DFT results

| Compound | System | Method | Remark | Result |
|---|---|---|---|---|
| V_O in a-In-Ga-Zn-O (In:Ga:Zn = 1:3:2) | 168-atom sample no. 2 | DFT-HSE06 | a learned potential made the glass; not checked against measurements; the RPA puts such levels lower in energy; corrected for the glass's own relaxation | energy of the conduction band minimum relative to the (+2/0) transition level, between each charge state's most favourable site -0.05 eV |
| nitrogen-on-oxygen substitutional defect in InGaZnO4 (amorphous, low density, 4.75 g/cm³) | at an O site originally bonded to Ga at 1.82 Å, In at 2.15 Å, In at 2.16 Å | DFT-r2SCAN | a learned potential made the glass; not checked against measurements, and a related check on crystals missed; a single hole may be bound too weakly; one site in one model; the holes would rather be in the valence band | trap depth E_c − E_t (+1/0) 1.64 eV; trap level E_t − E_v (+1/0) -0.04 eV |
| substitutional nitrogen impurity (N_O) in amorphous In-Ga-Zn-O of composition In:Ga:Zn = 2:2:1 | at an O site originally bonded to Ga at 1.83 Å, Ga at 1.87 Å, In at 2.19 Å | DFT-HSE06 | a learned potential made the glass; not checked against measurements, and a related check on crystals missed; a single hole may be bound too weakly; one site in one model | trap depth E_c − E_t (+1/0) 0.89 eV; trap depth E_c − E_t (0/−1) 0.74 eV; trap level E_t − E_v (+1/0) 1.71 eV; trap level E_t − E_v (0/−1) 1.86 eV |
| oxygen interstitial defect in amorphous In-Ga-Zn oxide of metal composition In:Ga:Zn = 1:4:1 | at a site where it rests at charge 0 as a peroxide ion, with O bonded to In at 2.19 Å, In at 2.19 Å, and O bonded to Ga at 1.87 Å, In at 2.27 Å | DD-PBE0 | a learned potential made the glass; not checked against measurements, and a related check on crystals missed; one site in one model; includes a lasting rearrangement of the glass | trap depth E_c − E_t (0/−2) 1.87 eV; trap level E_t − E_v (0/−2) 2.08 eV |
| interstitial oxygen in amorphous indium zinc oxide (In:Zn = 1:2) | at a site where it rests at charge 0 as a peroxide ion, with O bonded to Zn at 2.00 Å, Zn at 2.07 Å, In at 2.24 Å, and O bonded to In at 2.19 Å, In at 2.51 Å | DFT-HSE06 | a learned potential made the glass; not checked against measurements, and a related check on crystals missed; a single hole may be bound too weakly; one site in one model; a lower form of another sort isn't counted | trap depth E_c − E_t (0/−1) 0.01 eV; trap depth E_c − E_t (−1/−2) 1.48 eV; trap level E_t − E_v (0/−1) 2.13 eV; trap level E_t − E_v (−1/−2) 0.66 eV |
| interstitial O in amorphous In-Zn oxide (In:Zn = 2:1) | at a site where it rests at charge 0 as a peroxide ion, with O bonded to In at 2.11 Å, In at 2.23 Å, and O bonded to Zn at 1.97 Å, In at 2.20 Å | HSE06 (relaxed in HSE06) | a learned potential made the glass; not checked against measurements, and a related check on crystals missed; the RPA puts such levels lower in energy; one site in one model | trap depth E_c − E_t (0/−2) 0.38 eV |
| Sc adatom on free-standing monolayer h-BN | - | rev-vdW-DF2 | the electrons may not be bound; the conduction band edge is a weakly bound state; such values missed their lab check | trap depth E_c − E_t (0/−1) -0.04 eV |
| interstitial hydrogen in amorphous indium zinc oxide (In:Zn = 1:3) | mean over samples | HSE06 (relaxed in HSE06) | a learned potential made the glass; not checked against measurements; the RPA puts such levels lower in energy; some of its traps are shallow in r2SCAN, and may ionise in a larger cell | energy of the conduction band minimum relative to the (+1/-1) transition level, between each charge state's most favourable site -0.92 eV |
| interstitial H in amorphous In-Ga-Zn oxide (In:Ga:Zn = 2:3:1) | mean over sites | DD-PBE0 | a learned potential made the glass; not checked against measurements; some of its traps are shallow in r2SCAN, and may ionise in a larger cell | trap depth E_c − E_t (+1/−1) -0.21 eV; thermodynamic transition level ε(+1/-1) measured downwards from the CBM, after any downhill hop in each charge state -0.19 eV |
| fluorine incorporated in place of oxygen in an amorphous In-Ga-O network (In-to-Ga ratio of 1 to 2) | at an O site originally bonded to Ga at 1.93 Å, Ga at 1.95 Å, Ga at 1.97 Å, In at 2.15 Å | HISS | a learned potential made the glass; not checked against measurements; one site in one model; may include the glass's own relaxation; the ion has left its site, so it's more like an interstitial near a neutral vacancy | trap depth E_c − E_t (+1/−1) -0.27 eV |
| interstitial O2 molecule in amorphous In-Ga-Zn oxide (In:Ga:Zn = 3:2:1) | at a site beside a void where it rests at charge 0 as a triplet O2 molecule, with O bonded to In at 2.63 Å, and O bonded to no metal | DD-PBE0 | a learned potential made the glass; not checked against measurements, and a related check on crystals missed; one site in one model | trap depth E_c − E_t (0/−2) 0.95 eV; trap depth E_c − E_t (0/−1) 1.39 eV; trap depth E_c − E_t (−1/−2) 0.51 eV |
| oxygen interstitial defect in amorphous In-Ga-Zn oxide of metal composition In:Ga:Zn = 1:1:2 | at a site where it rests at charge 0 as a peroxide ion, with O bonded to Ga at 1.90 Å, In at 2.47 Å, and O bonded to Ga at 1.89 Å, Zn at 2.03 Å | HISS | a learned potential made the glass; not checked against measurements, and a related check on crystals missed; a single hole may be bound too weakly; one site in one model; includes a lasting rearrangement of the glass; a lower form of another sort isn't counted | trap depth E_c − E_t (−1/−2) 2.33 eV; trap level E_t − E_v (−1/−2) 1.14 eV |
| nitrogen incorporated in place of oxygen in an amorphous In-Zn-O network (In-to-Zn ratio of 5 to 1) | at an O site originally bonded to Zn at 1.93 Å, In at 2.10 Å, In at 2.14 Å | DFT-r2SCAN | a learned potential made the glass; not checked against measurements, and a related check on crystals missed; the RPA puts such levels lower in energy; one site in one model; in a larger cell the conduction band may take its electrons | trap depth E_c − E_t (+1/−1) -0.18 eV |
| hydrogen interstitial defect in amorphous In-Ga-Zn oxide of metal composition In:Ga:Zn = 2:1:1 | 171-atom sample no. 8 | DFT-r2SCAN | a learned potential made the glass; not checked against measurements; the RPA puts such levels lower in energy; the trap may ionise in a larger cell | energy of the conduction band minimum relative to the (+1/-1) transition level, between each charge state's most favourable site -0.85 eV |
| nitrogen incorporated in place of oxygen in an amorphous In-Ga-O network (In-to-Ga ratio of 2 to 1) | at an O site originally bonded to Ga at 1.92 Å, Ga at 1.93 Å, In at 2.12 Å, In at 2.17 Å | DD-PBE0 | a learned potential made the glass; not checked against measurements, and a related check on crystals missed; one site in one model | trap depth E_c − E_t (+1/−1) 1.27 eV; trap level E_t − E_v (+1/−1) 2.02 eV |
| interstitial O2 molecule in amorphous In-Ga-Zn oxide (In:Ga:Zn = 1:3:6) | at a site beside a void where it rests at charge 0 as a triplet O2 molecule, with O bonded to Zn at 2.43 Å, and O bonded to no metal | HISS | a learned potential made the glass; not checked against measurements, and a related check on crystals missed; one site in one model | trap depth E_c − E_t (0/−2) 1.17 eV; trap depth E_c − E_t (0/−1) 1.41 eV; trap depth E_c − E_t (−1/−2) 0.93 eV |
| interstitial O in amorphous Ga2O3 | at a site where it rests at charge 0 as a peroxide ion, with O bonded to Ga at 2.14 Å, Ga at 2.16 Å, and O bonded to Ga at 1.84 Å | HSE06 (relaxed in HSE06) | a learned potential made the glass; not checked against measurements, and a related check on crystals missed; the RPA puts such levels lower in energy; one site in one model | trap depth E_c − E_t (0/−2) 1.72 eV |
| interstitial O2 molecule in amorphous In-Ga-Zn oxide (In:Ga:Zn = 4:1:1) | at a site beside a void where it rests at charge 0 as a triplet O2 molecule, with O bonded to no metal, and O bonded to no metal | HISS | a learned potential made the glass; not checked against measurements, and a related check on crystals missed; one site in one model | trap depth E_c − E_t (0/−2) 0.70 eV; trap depth E_c − E_t (0/−1) 1.10 eV; trap depth E_c − E_t (−1/−2) 0.30 eV |
| interstitial hydrogen in amorphous gallium zinc oxide (Ga:Zn = 1:2) | 156-atom sample no. 5 | DFT-HSE06 | a learned potential made the glass; not checked against measurements; the RPA puts such levels lower in energy | (+1/-1) transition level below the conduction band minimum (most stable site for each charge state, hydride only for charge -1) -0.16 eV; energy of the conduction band minimum relative to the (+1/-1) transition level, between each charge state's most favourable site -0.06 eV |
| hydrogen interstitial defect in amorphous In-Ga-Zn oxide of metal composition In:Ga:Zn = 3:1:2 | mean over samples | DFT-HSE06 | a learned potential made the glass; not checked against measurements; the RPA puts such levels lower in energy | (+1/-1) transition level below the conduction band minimum (most stable site for each charge state, hydride only for charge -1) -1.05 eV |
| an O vacancy in amorphous In-Ga-Zn oxide (In:Ga:Zn = 1:1:4) | 156-atom sample no. 2 | HSE06 (relaxed in HSE06) | a learned potential made the glass; not checked against measurements; the RPA puts such levels lower in energy; corrected for the glass's own relaxation | energy of the conduction band minimum relative to the (+2/0) transition level, between each charge state's most favourable site -0.36 eV |
| interstitial oxygen in amorphous gallium zinc oxide (Ga:Zn = 2:1) | at a site where it rests at charge 0 as a peroxide ion, with O bonded to Zn at 1.94 Å, Ga at 2.20 Å, and O bonded to Ga at 1.90 Å, Zn at 2.00 Å | HSE06 (relaxed in HSE06) | a learned potential made the glass; not checked against measurements, and a related check on crystals missed; the RPA puts such levels lower in energy; one site in one model | trap depth E_c − E_t (0/−2) 1.29 eV |
| nitrogen incorporated in place of oxygen in an amorphous In-Ga-O network (In-to-Ga ratio of 1 to 5) | at an O site originally bonded to Ga at 1.87 Å, Ga at 1.94 Å, In at 2.16 Å | HSE06 (relaxed in HSE06) | a learned potential made the glass; not checked against measurements, and a related check on crystals missed; one site in one model; includes a lasting rearrangement of the glass | trap depth E_c − E_t (+1/0) 1.27 eV; trap level E_t − E_v (+1/−1) 1.70 eV; trap level E_t − E_v (+1/0) 1.89 eV |
| hydrogen interstitial defect in amorphous In-Ga-Zn oxide of metal composition In:Ga:Zn = 5:1:6 | mean over samples | DFT-r2SCAN | a learned potential made the glass; not checked against measurements; the RPA puts such levels lower in energy | (+1/-1) transition level below the conduction band minimum (most stable site for each charge state, hydride only for charge -1) -1.12 eV |